triclinic LiFeSe2 [#1] / r2SCAN+rVV10 / total magnetic moment per atom: 0.00 μB/atom
orthorhombic MnAlF7 [#74], element: Li / DFT (r2SCAN) / calculated Eg (Li-filled): 1.94 eV
rhombohedral CaZnHf2N4 [#166] / DFT (r2SCAN) / calculated energy band gap: 0.91 eV
monoclinic InAlO3 [#12] / r2SCAN+rVV10 / enthalpy of formation: -2.59 eV/atom
Sc4B3Bi [P3m1] / DFT (r2SCAN) / density: 4.94 g cm⁻³ / energy relative to competing phases: 344 meV/atom / atomisation energy per atom: 5.03 eV/atom / density of states at the Fermi energy: 0.37 per eV per atom
monoclinic Cs2TlErBr6 [#14] / hybrid DFT (HSE06) (remark: 4f levels left out) / calculated energy band gap: 4.63 eV
trigonal ordered Hf0.25Zr0.25Ti0.5Mn2 [#156] / DFT (r2SCAN) / calculated energy band gap: 0.00 eV
hexagonal MnIrB [#189] / DFT (r2SCAN) / density: 12.52 g cm⁻³ / energy relative to competing phases: 39 meV/atom / atomisation energy per atom: 5.89 eV/atom / density of states at the Fermi energy: 0.39 per eV per atom
Na3Ni2O6 [C2/m] / DFT (r2SCAN) / density: 4.21 g cm⁻³ / energy relative to competing phases: 144 meV/atom / atomisation energy per atom: 3.82 eV/atom / density of states at the Fermi energy: 0.41 per eV per atom
tetragonal SrAg2F4 [#123] / r2SCAN+rVV10 / density: 6.26 g cm⁻³ / energy relative to competing phases: 22 meV/atom / atomisation energy per atom: 4.16 eV/atom
rhombohedral Ca2Mn3F10 [#166] / r2SCAN+U / enthalpy of formation: -3.45 eV/atom
monoclinic Bi2Mg8Te5(101) surface [#5] / r2SCAN+rVV10 / specific surface energy: 0.53 J m⁻²